DFT results

When brookite TiO2 with 2 La for Ti and 1 O vacancy in 8 formula units (lowest arrangement found, stress-free, space group P1) is calculated with r2SCAN+rVV10 (remark: not checked against measurements; the brookite cell is probably only metastable; the brookite cell is partly reconstructed; the brookite cell's phonons weren't tested), the average distance from La to its bonded neighbors is 2.436 Å, the CN_eff(La) is 6.7, the average distance from Ti to its bonded neighbors is 1.926 Å and the CN_eff(Ti) is 5.2. We ran r2SCAN+rVV10 on the perovskite modification of LaLuO₃ (biaxially strained (001) film, ε = 0%, Pnma structure) (remark: not checked against measurements) and found that its average distance from La to its bonded neighbors is 2.485 Å, its shortest La bond length is 2.366 Å, its CN_eff(La) is 5.8, its largest deviation of La from its ideal lattice site is 0.30 Å, its average distance from Lu to its bonded neighbors is 2.188 Å and its shortest Lu bond length is 2.176 Å.